Calculated properties

compound	symmetry	system	theory	remark	result
AlCl/Ru(0001)	-	1.02 nm² of surface per periodic cell	rev-vdW-DF2	-	φ (coverage 1.0 nm⁻²) 5.63 eV; mean net charge per adsorbate from Bader analysis, coverage 1.0 per nm² 0.92 e; φ (coverage 7.9 nm⁻²) 5.26 eV; mean net charge per adsorbate from Bader analysis, coverage 7.9 per nm² 0.98 e; φ (coverage 8.8 nm⁻²) 5.33 eV; mean net charge per adsorbate from Bader analysis, coverage 8.8 per nm² 0.98 e
tetragonal MoSi$_2$	I4/mmm	unsupported (001) film with a thickness of 1.17 nm, made, 9 atomic layers, Si termination top and bottom, bulk-truncated d$_{12}$(Si–Mo) = 1.29 Å, ordered Cl adatoms (9.7 nm⁻²) on the top face only	r2SCAN meta-GGA	this method missed its lab check on elements' work functions	average work function of the top and bottom surfaces 4.96 eV
cubic Ag	Fm$\bar{3}$m	unsupported (111) film with a thickness of 0.95 nm, made, 4-atomic-layer-thick film	r2SCAN meta-GGA	this method missed its lab check on elements' work functions	WF 4.46 eV
lone Ru atom on a substrate-free pristine 1H-NbS$_2$ single layer	-	adsorbed state, 48-atom supercell of the sheet	rev-vdW-DF2	-	WF, atom side 5.93 eV
an adlayer of CuCp on Cu(111)	-	0.9 nm² cell	rev-vdW-DF2	lies above a mixture of thinner and denser layers in rev-vdW-DF2	φ (coverage 2.2 nm⁻²) 4.43 eV; mean net charge per adsorbate from Bader analysis, coverage 2.2 per nm² -0.10 e
an adlayer of atomic Br on Mo/N-terminated β-Mo2N(001)	-	1.08 nm² cell	rev-vdW-DF2	lies above a mixture of thinner and denser layers in rev-vdW-DF2	φ (coverage 10.2 nm⁻²) 5.39 eV; mean net charge per adsorbate from Bader analysis, coverage 10.2 per nm² -0.34 e
NbAs	I41md	free-standing 1.18 nm thick (001) film, 8 atomic layers, unlike faces with the top one Nb-terminated, with 8.3 Cl atoms/nm² adsorbed in an ordered layer on the top face	PBEsol on rescaled r2SCAN geometries	this method missed its lab check on elements' work functions	average work function of the top and bottom surfaces 5.19 eV
TaSi2	P6222	free-standing 0.48 nm diameter [2-1-10] nanowire, 6 atoms per repeat, as Ta2Si4	RPBE on rescaled r2SCAN geometries	this method missed its lab check on elements' work functions; partly reconstructed from the ideal cut; counted from a Fermi level inside its gap	WF 4.23 eV
F-covered CoAl(110) surface with Al/Co termination (atomic F adlayer)	-	0.91 nm² of surface per periodic cell	rev-vdW-DF2	the surface itself rearranges; at best metastable in rev-vdW-DF2	φ (coverage 15.4 nm⁻²) 5.61 eV; mean net charge per adsorbate from Bader analysis, coverage 15.4 per nm² -0.85 e
an adlayer of NH on N-terminated ε-TaN(10-11)	-	1.12 nm² cell	rev-vdW-DF2	the surface itself rearranges; a forced packing, past saturation; lies above a mixture of thinner and denser layers in rev-vdW-DF2	φ (coverage 14.3 nm⁻²) 3.74 eV; mean net charge per adsorbate from Bader analysis, coverage 14.3 per nm² -0.77 e
cubic Pt	Fm$\bar{3}$m	unsupported (110) film with a thickness of 0.69 nm, made, 5-atomic-layer-thick film	r2SCAN on rescaled PBEsol geometries	this method missed its lab check on elements' work functions	WF 5.02 eV
tungsten (110) surface, bare before adsorption, with 4.7 × 10¹⁴ O atoms/cm² adsorbed	-	simulation cell with a 0.85 nm² cross-section parallel to the surface	RPBE//r2SCAN+rVV10	r2SCAN+rVV10 missed its lab check on level shifts	work function (WF) 4.67 eV; work function change upon surface modification 0.03 eV
an adlayer of ScCp on Al/Sc-terminated Al3Sc(111)	-	2.03 nm² cell	rev-vdW-DF2	-	φ (coverage 2.0 nm⁻²) 3.65 eV; mean net charge per adsorbate from Bader analysis, coverage 2.0 per nm² 0.67 e; φ (coverage 2.5 nm⁻²) 3.63 eV; mean net charge per adsorbate from Bader analysis, coverage 2.5 per nm² 0.66 e; φ (coverage 3.0 nm⁻²) 3.60 eV; mean net charge per adsorbate from Bader analysis, coverage 3.0 per nm² 0.65 e
initially bare Ni(111), after adsorbing 19.2 H per nm²	-	0.62 nm² cell	r2SCAN+rVV10	this method missed its lab check on level shifts	work function (WF) 5.09 eV; work function change upon surface modification 0.15 eV
cubic Co	Fm$\bar{3}$m	isolated [111] nanowire with a diameter of 0.56 nm, made, 14 atoms per unit cell	DFT (PBEsol)	this method missed its lab check on elements' work functions	WF 4.10 eV
an adlayer of atomic O on Si-terminated Mo5Si3(110)	-	1.01 nm² cell	rev-vdW-DF2	lies above a mixture of thinner and denser layers in rev-vdW-DF2	φ (coverage 11.9 nm⁻²) 5.88 eV; mean net charge per adsorbate from Bader analysis, coverage 11.9 per nm² -1.43 e